[r2SCAN ΔSCF on r2SCAN+rVV10 geometries] clean m-HfO2(-111), Cl atom (bonded to Al) of intact adsorbed AlCl3, surface concentration Γ = 0.76 nm⁻² (remark: not checked against measurements): EB(Cl 2p3/2) − EB(Cl 2p3/2, Cl bonded to Al in AlCl3 gas) = -2.24 eV, Cl 2p3/2 BE shift, initial-state part (reference: Cl bonded to Al in gas-phase AlCl3) = -1.28 eV, Cl 2p3/2 BE shift due to final-state effects, referenced to Cl bound to Al in AlCl3 vapor = -0.96 eV
[PBEsol ΔSCF on r2SCAN+rVV10 geometries] hydroxylated anatase TiO2(001) surface (4.7 terminal OH/nm²), Cl atom (bonded to Ti; accepting an H bond from O; one of 2 alike) of intact adsorbed TiCl4, surface concentration Γ = 0.78 nm⁻² (remark: not checked against measurements; the real surface's full reconstruction is left out; a bond of the surface opens): EB(Cl 2p3/2) − EB(Cl 2p3/2, Cl bonded to Ti in TiCl4 gas) = -1.80 eV